Calculated properties

- K2NbBr4F2 (space group C2/m): r2SCAN+rVV10 hole mass 2° off the ab-plane normal 11 m₀, effective mass of holes in the b direction 11 m₀
- Rh<sub>2</sub>IrPt (space group Pmmm, no. 47): r²SCAN mean net atomic charge of Rh from Bader analysis 0.15 e, mean net atomic charge of Ir from Bader analysis -0.05 e, mean net atomic charge of Pt from Bader analysis -0.24 e
- La3RhAl3Si2 (space group P-62m): r²SCAN mean net atomic charge of La from Bader analysis 1.35 e, mean net atomic charge of Rh from Bader analysis -2.54 e, mean net atomic charge of Al from Bader analysis 0.70 e, mean net atomic charge of Si from Bader analysis -1.80 e
- Li<sub>5</sub>Co<sub>2</sub>MnO<sub>8</sub> (space group P1, no. 1): r2SCAN+U mean atomic volume 8 Å^3/atom
- delta-SrSiO<sub>3</sub>: r²SCAN m*<sub>DOS</sub> (electrons) 0.49 m₀, N<sub>C</sub> (300 K) 8.5e+18 cm⁻³, energy of the next conduction band above the lowest one 1.20 eV, hole effective mass 3.4 m₀, DOS effective mass m*<sub>DOS</sub> (holes) 7.1 m₀, valence band effective density of states N<sub>v</sub> at 300 K 4.7e+20 cm⁻³
- TaNb6Ni6 (space group R-3m): r²SCAN mean net atomic charge of Ta from Bader analysis 0.46 e, mean net atomic charge of Nb from Bader analysis 0.66 e, mean net atomic charge of Ni from Bader analysis -0.74 e
- CaCuP (space group I41md): r²SCAN V<sub>zz</sub>(Ca) 0.82 ×10²¹ V/m², Ca quadrupolar asymmetry parameter η<sub>Q</sub> 0.85, modulus of the calcium nuclear quadrupole coupling e²Qq/h 0.810 MHz, highest-frequency Ca NQR line 0.160 MHz, V<sub>zz</sub>(Cu) 11.3 ×10²¹ V/m², Cu quadrupolar asymmetry parameter η<sub>Q</sub> 0.00
- Ag<sub>2</sub>CuCl<sub>2</sub>F (space group Cmc2<sub>1</sub>, no. 36): r2SCAN+rVV10 shifted to the HSE06 gap refractive index n along [100] at λ = 589 nm 2.34, index of refraction along b at a wavelength of 589 nm 2.56, refractive index along the c axis at 589 nm 2.31
- monoclinic K₂TiI₂Br₄ (space group C2/m, #12): r2SCAN+rVV10 modulus of the titanium nuclear quadrupole coupling e²Qq/h 12.4 MHz, highest-frequency Ti NQR line 2.65 MHz, V<sub>zz</sub>(I) 29.4 ×10²¹ V/m², I quadrupolar asymmetry parameter η<sub>Q</sub> 0.04, modulus of the iodine nuclear quadrupole coupling e²Qq/h 489 MHz, highest-frequency I NQR line 147 MHz
- CeYS3 (space group Pnma): r²SCAN enthalpy of formation -2.4 eV atom⁻¹
- Y<sub>6</sub>As<sub>5</sub>S (space group C2/m, no. 12): r²SCAN mean atomic volume 24 Å^3/atom
- CaAlSi (space group I4<sub>1</sub>md, no. 109): r²SCAN Ca 3d contribution to N(E<sub>F</sub>) in states per eV per Ca atom 0.41, Al 3p contribution to N(E<sub>F</sub>) in states per eV per Al atom 0.28, Si 3p contribution to N(E<sub>F</sub>) in states per eV per Si atom 0.20
- Cu<sub>2</sub>Ag<sub>2</sub>Au<sub>3</sub> (space group Cmmm, no. 65): r²SCAN mean atomic volume 16 Å^3/atom
- K<sub>3</sub>SbS<sub>4</sub> (space group I-43m, no. 217): r2SCAN + spin-orbit coupling SOC-corrected r2SCAN band gap 2.65 eV
- LaZrS<sub>3</sub> (space group Cmcm, no. 63): r²SCAN modulus of the zirconium nuclear quadrupole coupling e²Qq/h 11.6 MHz, highest-frequency Zr NQR line 3.40 MHz
- CaAs<sub>2</sub>O<sub>6</sub> (space group P-31m, no. 162): HSE theoretical E<sub>g</sub> 5.7 eV